DFT results

## InP, Pt_{In} defect, total magnetic moment 2 μB for q = +1 and 3 μB for q = 0
HISS results
remark: the spin is unsure; such barriers missed their lab check, and real ones can be far lower
classical barrier for electron capture at charge state +1 (configuration-coordinate diagram): 1.77 eV
Marcus barrier height for electron trapping at the defect with charge +1: 2.35 eV
E_b (Marcus), hole capture, q = 0: 0.03 eV

## amorphous In-Zn oxide (In:Zn = 1:5), O atom (bonded to 4 Zn; 2.91 Å from the defect) at interstitial H (charge +1; as a hydroxyl; nearest metals Zn at 2.3 Å, Zn at 2.3 Å, Zn at 2.6 Å, Zn at 2.6 Å and Zn at 2.7 Å)
LAK on r2SCAN geometries results
remark: such values missed their lab check; a learned potential made the glass
¹⁷O quadrupole coupling constant (C_Q): -2.65 MHz